{"compound": "BaPd2Al5", "space_group": "Immm, orthorhombic", "method": "PBEsol", "lowest zone-centre optic mode frequency (negative when imaginary) [cm⁻¹]": 81.71}
{"compound": "TiTaW4", "space_group": "Cmmm, orthorhombic", "method": "HSE06", "theoretical bandgap [eV]": 0.00}
{"compound": "Zr6RuSe2", "space_group": "P-62m", "method": "r²SCAN", "E_form [eV per atom]": -0.81}
{"compound": "CaPdAgSi2", "space_group": "I-4m2, tetragonal", "system": "(1 0 0) surface, film thickness 8.4 Å", "method": "rMS-RPBEl", "remark": "doubtful: it includes the strain energy of another functional's geometry", "E_surf [J/m^2]": 1.03}